CaMgBi (No. 139); r2SCAN+rVV10; bandwidth of hyperbolic dispersion 0.00 eV; CIE 1976 a,b chroma 2; lightness in CIE L*a*b* colour space 73; CIELAB red–green component -1; color coordinate b* -2; lowest principal plasma energy 1.88 eV